Computed values

- MnC4N6 [Pnnm]: HSE calculated direct band gap 4.91 eV
- FrYbCl$_3$ [Pm$\bar{3}$m]: r2SCAN+rVV10 ΔE$_{hull}$ 0.0 meV per atom, theoretical density 5.35 g/cc, formation energy with SOC -2.573 eV/atom
- SrNiPdAs$_2$ [I$\bar{4}$m2]: r²SCAN Bader partial charge averaged over Sr sites 1.41 e, Bader partial charge averaged over Ni sites 0.02 e, Bader partial charge averaged over Pd sites -0.39 e, Bader partial charge averaged over As sites -0.52 e
- CaHfZnSb$_3$ [P2$_1$/m]: r2SCAN+rVV10 D(E$_F$) 0.25 per eV per atom